DFT results

At the r2SCAN meta-GGA level, ZrPt₃ (I4/mmm, No. 139) (at the lattice parameters of ZrAl₃) shows a N(E) within ~0.2 eV of E_F of 0.429 states/eV per atom, a ⟨v_F⟩ of 5.157 10⁵ m/s, a G_H of 71.53 GPa, a Hill Young's modulus E_H of 188.3 GPa, an elastic tensor component C11 of 265.8 GPa and an elastic tensor component C12 of 190.0 GPa.

According to HSE06 hybrid DFT, V₂TaGe₆ (C222, No. 21) has a N(E) within ~0.2 eV of E_F of 0.354 states/eV per atom.

According to DFT (PBEsol), Fe₂YO (Imma, No. 74) (-1.5% [010] uniaxial strain) has a N(E) within ~0.2 eV of E_F of 0.522 states/eV per atom, a DOS spin polarization near E_F of -43.73 %, a max. atomic spin moment m_s of 0.956 μ_B and a σ (uniaxial, tension positive) of -6.497 GPa.

According to r2SCAN meta-GGA, YPt₃ (Pm-3m, No. 221) (at the lattice parameters of YSn₃) has a N(E) within ~0.2 eV of E_F of 1.006 states/eV per atom.

At the DFT (PBEsol) level, IrCo₃ (Imm2, No. 44) (under biaxial strain of +1.6% in the (001) plane) shows a N(E) within ~0.2 eV of E_F of 1.084 states/eV per atom, a ⟨v_F⟩ of 2.792 10⁵ m/s, a DOS spin polarization near E_F of -22.73 %, a max. atomic spin moment m_s of 1.706 μ_B, an E_strain of 8.907 meV atom⁻¹ and an average of the two in-plane principal stresses (tension taken as positive) of 7.681 GPa.

At the r2SCAN meta-GGA level, Mo₅Pd (P4/mmm, No. 123) (at the lattice parameters of Ta₅Pd) shows a N(E) within ~0.2 eV of E_F of 1.151 states/eV per atom.

According to DFT-LDA, CuGa2AlO5 (P3m1) has a N(E) within ~0.2 eV of E_F of 0.396 states/eV per atom.

According to LDA (VWN), Y₂AlSi (Amm2, No. 38) has a N(E) within ~0.2 eV of E_F of 0.708 states/eV per atom and a ⟨v_F⟩ of 3.008 10⁵ m/s.